## Hf₆NiTe₂ in P31m
r²SCAN+rVV10 results
electronic DOS in a window of about ±0.4 eV centered on the Fermi energy: 0.564 states/eV per atom

## Sr₂Pt₄Ga₃As in C222, Co at the Pt position (site 1 of 3), sublattice concentration 1/12
r²SCAN+rVV10 results
remark: doubtful: the cells may differ in a second way, such as a distortion that only some of them made, so their differences needn't come from the stated change
electronic DOS in a window of about ±0.4 eV centered on the Fermi energy: 0.388 states/eV per atom

## Mg₂ScPd in Cmcm, Ti at the Sc position, sublattice concentration 1/6
optB86b-vdW results
electronic DOS in a window of about ±0.4 eV centered on the Fermi energy: 0.723 states/eV per atom

## SrAuSi in P-6m2
DFT (LDA) results
remark: doubtful
electronic DOS in a window of about ±0.4 eV centered on the Fermi energy: 0.548 states/eV per atom